DFT results

Q: What does r2SCAN+U give for Fe3Ti3O10 in Cm, #8?
A: The net spin moment is 0.00 μB per atom.

Task: estimate the r2SCAN result for Hf3As2 in Pnma.
Answer: net spin moment 0.00 μB per atom

Q: What does r2SCAN+U give for Y4Fe3O12 in C2?
A: The net spin moment is 0.11 μB per atom.

Task: estimate the r2SCAN+rVV10 result for CsLuZnO3 in Cmcm, #63.
Answer: net spin moment 0.00 μB per atom